Calculated properties

La2IrO6 (P212121), neutral O vacancy, O-rich / DFT (r2SCAN) / formation energy 1.88 eV
molybdenum(IV) oxide (Pnma, no. 62), neutral Mo vacancy defect, Mo-rich chemical potentials / r2SCAN+U / formation energy 3.15 eV
Ge₃Te₄ (R3̄m, no. 166), neutral Te vacancy defect, Te-rich chemical potentials / r2SCAN+rVV10 / formation energy 0.80 eV
double perovskite CrFeLa₂O₆ (P2₁/c, no. 14), neutral O vacancy defect, O-rich chemical potentials / r2SCAN+U / formation energy 4.88 eV
thallium arsenic selenide (R3m, no. 160), neutral Se vacancy defect, Se-rich chemical potentials / DFT (r2SCAN) / formation energy 1.52 eV
Sn₂Li₂S₃ (C2/m, no. 12), neutral Sn vacancy defect, Sn-rich chemical potentials / r2SCAN+rVV10 / formation energy 0.64 eV
In2TeO6 (P321), neutral O vacancy, O-rich / DFT (r2SCAN) / formation energy 3.19 eV
BaAgO2 (P4/mmm), neutral O vacancy, O-rich / DFT (r2SCAN) / formation energy 1.36 eV
Hf₃UN₄ (R3̄m, no. 166), neutral N vacancy defect, N-rich chemical potentials / DFT (r2SCAN) / formation energy 3.58 eV
Pt₃Ca₂Si (R3̄m, no. 166), neutral Pt vacancy defect, Pt-rich chemical potentials / DFT (r2SCAN) / formation energy 2.29 eV
BiAsS3 (Pna21), neutral Bi vacancy, Bi-rich / DFT (r2SCAN) / formation energy 2.45 eV
MnFe6Ga6 (R-3m), neutral Fe vacancy, Fe-rich / DFT (r2SCAN) / formation energy 0.57 eV
CuScGe (Pnma, no. 62), neutral Sc vacancy defect, Sc-rich chemical potentials / DFT (r2SCAN) / formation energy 3.39 eV
SnZnMgO₄ (Imma, no. 74), neutral O vacancy defect, O-rich chemical potentials / DFT (r2SCAN) / formation energy 4.74 eV
Ba₄AsBr₅ (Immm, no. 71), neutral Br vacancy defect, Br-rich chemical potentials / r2SCAN+rVV10 / formation energy 4.18 eV
CaPdAl (Pbcm), neutral Ca vacancy, Ca-rich / DFT (r2SCAN) / formation energy 2.21 eV
wurtz-stannite Ag2HgGeS4 (Pmn21), neutral S vacancy, S-rich / hybrid DFT (HSE06) / formation energy 1.56 eV
Sb₂TeSe₂ (R3m, no. 160), neutral Sb vacancy defect, Sb-rich chemical potentials / r2SCAN+rVV10 / formation energy 1.25 eV
Pd₂YSi (Pnma, no. 62), neutral Pd vacancy defect, Pd-rich chemical potentials / DFT (r2SCAN) / formation energy 2.09 eV
Ag2CdGeTe4 (I-4), neutral Te vacancy, Te-rich / DFT (r2SCAN) / formation energy 1.57 eV
ZrSc₈N₆ (R3̄, no. 148), neutral N vacancy defect, N-rich chemical potentials / DFT (r2SCAN) / formation energy 5.01 eV
RbBaTaS4 (Pnma), neutral S vacancy, S-rich / DFT (r2SCAN) / formation energy 4.06 eV
YAsS (Pnma), neutral S vacancy, S-rich / DFT (r2SCAN) / formation energy 4.23 eV
MgIn2N2 (P63/mmc), neutral N vacancy, N-rich / DFT (r2SCAN) / formation energy 0.88 eV